Calculated properties

regular Ge-Ge bond near the nitrided GeO₂/Ge(001) interface, 1.1 Å into the Ge from interface 2, at a site bonded to 3 Ge + 1 N by hybrid DFT (HSE06) (remark: one site in one model; one charge is only metastable; its rebonding leaves an atom further out short of a bond; this method missed its lab check) -> thermodynamic transition level ε(+1/0) relative to the Ge valence band maximum -1.27 eV, E_CBM(Ge) − ε(+1/0) 1.93 eV, defect level (+1/0) above E_V of a-GeO₂ 2.08 eV, E_c − E(+1/0), amorphous GeO₂ 3.11 eV